Computed values

Q: What does PBEsol give for Na3Au2I [P4/mmm]?
A: The average DOS within approximately ±0.2 eV of the Fermi level is 0.147 states/eV per atom, the Hill shear modulus is 11.50 GPa, the polycrystalline Young's modulus (Hill) is 29.83 GPa, the elastic modulus C$_{11}$ is 45.10 GPa, the elastic modulus C$_{12}$ is 20.51 GPa and the elastic modulus C$_{13}$ is 12.33 GPa.

Q: What does HLE17 give for Bi$_{2}$CaO$_{6}$ [P$\bar{3}$1m]?
A: The m$_{e}$* is 0.49 m_e.

Q: What does MACE-MPA-0 (machine-learned potential) give for AgLi$_{2}$PS$_{4}$ [I$\bar{4}$2m] (remark: without LO-TO splitting)?
A: The highest Γ-point phonon frequency is 477 1/cm.

Task: estimate the TASK result for Zn$_{2}$SiO$_{4}$ [Imma].
Answer: calculated min. direct gap 3.954 eV
In the lab, Zn2SiO4 (willemite, R-3) shows a band gap of 5.4 eV.

Q: What does r2SCAN give for BAl$_{6}$P$_{6}$As [R3m]?
A: The E$_{f}$ is -0.55 eV per atom.

Task: estimate the HSE06 result for RbNaSe [P4/nmm].
Answer: E$_{f}$ -1.20 eV per atom

Q: What does r2SCAN+D3(BJ) give for LaZnSi [Pmmm]?
A: The average DOS within approximately ±0.2 eV of the Fermi level is 0.589 states/eV per atom.

Task: estimate the HSE12s+SOC result for Zn2ZrO4 [Imma].
Answer: calculated bandgap 4.30 eV